An O atom (bonded to 1 Zn at 1.90 Å, 1 Mg at 1.96 Å and 1 In at 2.07 Å; bonded to the added Mg; 2.1 Å into the amorphous InGaZnO4 from the interface) at Mg on Ga's site with added H (charge 0; 3.3 Å into the amorphous InGaZnO4 from the interface) in a stack of amorphous SiO2 on an amorphous InGaZnO4 substrate (structural model 2) was studied in PBEsol ΔSCF on HSE06 geometries (remark: atoms' shifts narrowly missed their lab check; one small model of the interface), where its O 1s binding energy shift with respect to the same atom without the defect equals -0.59 eV, its initial-state O 1s binding energy shift relative to the same atom in the defect-free structure equals -0.59 eV and its O 1s chemical shift due to final-state effects, relative to the same atom in the defect-free system equals 0.00 eV. Within HSE06 ΔSCF on r2SCAN geometries, the S-Li pair (S_O–Li_Ga) in beta-gallia (C2/m) (charge 0, on the Ga site with 4 O at 1.84 to 1.87 Å and the O site with 3 Ga at 1.84 to 1.94 Å, atom: O with 1 S at 1.73 Å, 1 Li at 1.88 Å and 1 Ga at 1.91 Å, 1.3 Å from the defect) (remark: such values missed their lab check) is found to have an O 1s binding energy shift with respect to the corresponding site in the pristine bulk of 0.61 eV and an O 1s binding energy minus its site-averaged value in the defect-free lattice of 0.74 eV.